Simulation summary

| Formula | Symmetry | System | Functional | Remark | Result |
|---|---|---|---|---|---|
| monoclinic ZrO2 | P21/c | Co on Zr's site, net spin 4 μB at charge -1 and 3 μB at charge -2 | HISS | the host also self-traps holes; such values missed their lab check | emission bandwidth at 0 K for hole capture by a center of charge -2 0.54 eV |
| AlB2-type NbB2 | P6/mmm | - | r2SCAN + spin-orbit coupling | not checked against measurements | product of bulk resistivity and electron mean free path for current along a, with constant mean free path 6.14 ×10⁻¹⁶ Ω m²; (ρ₀λ)_c, constant mean free path 5.88 ×10⁻¹⁶ Ω m²; ρλ averaged over directions at constant λ 6.05 ×10⁻¹⁶ Ω m² |
| AlN(0001) with 0.75 ML OH and 0.25 ML H2O together capping every top Al atom | - | surface O atom (bonded to 2 H and Al; donating 2 H bonds to O; level with the surface's top heavy atom; one of 3 alike) | HSE06 ΔSCF on r2SCAN+rVV10 geometries | its lab check passed, but had no case like this; the slab has an unscreened polarization field; the surface is metastable, as it has a lower form | O 1s ionization potential (IP, relative to vacuum, aligned to one experimental line) 538.47 eV |
| O-decorated hcp Ru (10 -6 -4 1)/(8 -6 -2 -9) 70° asymmetric GB | - | energetically lowest configuration sampled, 1.99 solute atoms per square nanometre | r2SCAN + Landauer transport | this method missed its lab check on pure metals' clean boundaries; the solute changed the boundary's structure | excess specific resistance relative to the clean boundary 0.032 fΩ m²; resistance-area product 0.791 fΩ m²; mean reflection coefficient for electrons arriving from the (10 -6 -4 1) grain 52.7 %; mean reflection coefficient for electrons arriving from the (8 -6 -2 -9) grain 58.4 %; areal Landauer conductance 0.7017 ×10¹⁵ S/m² |
| the gas-phase reaction SnCl2(py) → SnCl2 + pyridine | - | py: pyridine | a collision-limit estimate on CCSD(T)//PBE0-D3(BJ) | not checked against measurements | log10 of an upper bound on the high-pressure rate constant in s⁻¹ at 200 °C 7.4; log10 of an upper bound on the high-pressure rate constant in s⁻¹ at 300 °C 9.3; log10 of an upper bound on the high-pressure rate constant in s⁻¹ at 400 °C 10.6 |
| SiH3(NiPr2) adsorbed on the bare (0001) facet of Co | - | non-dissociative adsorption, θ = 1.19 nm⁻² | r2SCAN+rVV10 | at best metastable, as a reacted form is lower in r2SCAN+rVV10 | Bader net charge on the adsorbed molecule or its fragments 0.00 e; Δφ upon adsorption -0.68 eV; modulus of the adsorbate's Hirshfeld-projected spin magnetic moment 0.02 Bohr magnetons |
| wurtzite GaN with Ca on 4.17% of the cation sites and Nb on 2.08% of the cation sites | - | stress-free, one quasi-random Ga45Ca2NbN48 cell | r2SCAN+rVV10 | not checked against measurements | electromechanical coupling factor kt² 2.1 % |
| gas-phase reaction Al(CH3CH(CH3)O)(CH3)2 + B(OH)(OSiH3)2 → Al(OB(OSiH3)2)(CH3CH(CH3)O)(CH3) + CH4 | - | second reactant: a molecular model of boron's hydroxyl; surface modeled: silica | ωB97X-D3(BJ) | - | r(Al–C) of the reacting bond in the first reactant 1.95 Å; Al-C Mayer BO (reacting bond, reactant 1) 1.08; Hirshfeld stockholder charge of the first reactant's aluminum atom 0.61 e; separation between the H and O atoms of the second reactant's reacting bond 0.96 Å; second-reactant Mayer bond order for the H–O bond that undergoes reaction 0.91 |